Calculated properties

With HSE06, we obtain for ScIn<sub>2</sub>GaO<sub>6</sub> (Cm, No. 8) a computed largest gap near E<sub>F</sub> of 3.705 eV and a computed E<sub>LUMO</sub> − E<sub>HOMO</sub> of 3.705 eV.

Calculations on a substitutional Pb impurity at the Sn site (Pb<sub>Sn</sub>) in YZnSn (P6<sub>3</sub>/mmc, No. 194) (1 out of 12) with PET-OMAD-S (machine-learned potential) yield a ΔE<sub>sub</sub> of 0.60 eV.

With PBEsol, we obtain for Mg<sub>4</sub>RhCu (I422, No. 97) a V/N of 17.8 Å³/atom.

With HSE06, we obtain for the (100) face of ordered CdS<sub>0.2</sub>Te<sub>0.8</sub> (I-4m2, No. 119) (4.5 Å slab) a mean nearest-neighbour (NN) spacing of 2.675 Å, a separation of the film's two opposite outermost atomic planes of 3.262 Å and a minimum distance between any two atoms of 2.451 Å.

Calculations on a two-dimensional crystal of MgSnGe<sub>2</sub>O<sub>6</sub> (R3, No. 146) (number of layers: 2) with vdW-DF2 (remark: doubtful) yield an E<sub>vac</sub> − E<sub>VBM</sub> of 5.67 eV.

With HSE06, we obtain for MgCd6SeTe6 (R3m) a computed largest gap near E<sub>F</sub> of 1.570 eV and a computed E<sub>LUMO</sub> − E<sub>HOMO</sub> of 1.570 eV.

With HISS+SOC, we obtain for the (101) face of TaRh (P4/mmm, No. 123) (18.2 Å slab) a work function Φ of 4.62 eV.

With r²SCAN, we obtain for a substitutional Zn impurity at the Ga site (Zn<sub>Ga</sub>) (site 3 of 3) in YCu<sub>6</sub>Ga<sub>6</sub> (C2/m, No. 12) (1 out of 12) a ΔE<sub>sub</sub> of 0.12 eV.